First-principles data

formula & space group & functional & bulk modulus [GPa] \\
\hline
SmPt4In & F-43m & r2SCAN meta-GGA & 174 \\